Simulation summary

formula  space group  case  theory  remark  result
tetragonal Ta2Si  I4/mcm  (1 0 1) surface plane, 3.9 Å film  GGA-PBE  -  average nearest-neighbor distance ⟨dNN⟩ 2.595 angstrom; z_max − z_min of the slab's atomic positions 2.413 angstrom; shortest interatomic distance 2.520 angstrom
rhombohedral VS2  R-3m  sheet, 1 layer  PBE+D3(BJ)  -  average nearest-neighbor distance ⟨dNN⟩ 2.338 angstrom; vertical distance between the top and bottom atoms 2.955 angstrom; unit cell dimension a 3.138 angstrom
orthorhombic FeNiB2  Pmn21  (1 0 0) surface plane, 7.7 Å film  GGA-PBEsol  doubtful  average nearest-neighbor distance ⟨dNN⟩ 1.932 angstrom; z_max − z_min of the slab's atomic positions 6.168 angstrom; shortest interatomic distance 1.797 angstrom
orthorhombic PdNiGe  Pmn21  (1 0 0) surface plane, 5.9 Å film  GGA-PBEsol  -  average nearest-neighbor distance ⟨dNN⟩ 2.403 angstrom; z_max − z_min of the slab's atomic positions 4.368 angstrom; shortest interatomic distance 2.333 angstrom
rhombohedral TlVC2  R3m  (11-20) surface plane, 3.5 Å film  GGA-PBE  -  average nearest-neighbor distance ⟨dNN⟩ 1.906 angstrom; z_max − z_min of the slab's atomic positions 1.993 angstrom; shortest interatomic distance 1.779 angstrom
Zn2SSe  Cm  (010) surface, 7.8 Å film  GGA-PBEsol  -  average nearest-neighbor distance ⟨dNN⟩ 2.306 angstrom; z_max − z_min of the slab's atomic positions 6.372 angstrom; shortest interatomic distance 2.239 angstrom
orthorhombic Mo2C  -  (0 1 0) surface plane, 6.1 Å film  GGA-PBE  -  average nearest-neighbor distance ⟨dNN⟩ 2.074 angstrom; z_max − z_min of the slab's atomic positions 4.636 angstrom; shortest interatomic distance 2.037 angstrom
MgZnSe2  R3m  (11-20) surface, 8.1 Å film  LDA  -  average nearest-neighbor distance ⟨dNN⟩ 2.403 angstrom; z_max − z_min of the slab's atomic positions 6.646 angstrom; shortest interatomic distance 2.342 angstrom
monoclinic ordered MoS1.5Se0.5  P21/m  sheet, 2 layers  rev-vdW-DF2  -  average nearest-neighbor distance ⟨dNN⟩ 2.429 angstrom; vertical distance between the top and bottom atoms 9.587 angstrom; average interlayer distance d 6.393 angstrom
W3Mo2Si10  Fmmm  (010) surface, 7.8 Å film  r²SCAN  -  average nearest-neighbor distance ⟨dNN⟩ 2.522 angstrom; z_max − z_min of the slab's atomic positions 6.310 angstrom; shortest interatomic distance 2.500 angstrom
rhombohedral WS2  -  sheet, 2 layers  r²SCAN+D3(BJ)  -  average nearest-neighbor distance ⟨dNN⟩ 2.405 angstrom; vertical distance between the top and bottom atoms 9.347 angstrom; average interlayer distance d 6.225 angstrom
tetragonal BaNi2PAs  I4mm  (1 0 0) surface plane, 7.9 Å film  GGA-PBEsol  -  average nearest-neighbor distance ⟨dNN⟩ 2.414 angstrom; z_max − z_min of the slab's atomic positions 6.335 angstrom; shortest interatomic distance 2.132 angstrom
α-CdP2  -  (0 1 0) surface plane, 11.0 Å film  r²SCAN  -  average nearest-neighbor distance ⟨dNN⟩ 2.312 angstrom; z_max − z_min of the slab's atomic positions 10.12 angstrom; shortest interatomic distance 2.160 angstrom
orthorhombic ordered W0.5Mo0.5Si2  Cmmm  (0 1 0) surface plane, 7.8 Å film  GGA-PBEsol  -  average nearest-neighbor distance ⟨dNN⟩ 2.533 angstrom; z_max − z_min of the slab's atomic positions 6.319 angstrom; shortest interatomic distance 2.521 angstrom
hexagonal LiIO3  P63  (10-10) surface plane, 18.7 Å film  GGA-PBEsol  -  average nearest-neighbor distance ⟨dNN⟩ 1.878 angstrom; z_max − z_min of the slab's atomic positions 18.96 angstrom; shortest interatomic distance 1.805 angstrom
GeP  C2/m  sheet, 1 layer  PBE+D3(BJ)  -  average nearest-neighbor distance ⟨dNN⟩ 2.355 angstrom; vertical distance between the top and bottom atoms 4.976 angstrom; unit cell dimension a 3.635 angstrom; unit-cell parameter b 21.18 angstrom